Rb7Li5Cd3Mn2Fe2S14 in Cm by r²SCAN+rVV10 → bulk modulus 32 GPa